[r2SCAN] Th6Mn23-type Zr6Fe23 in Fm-3m, (100) surface, ending in Zr4Fe3 over 4 Fe: work function φ = 3.7 eV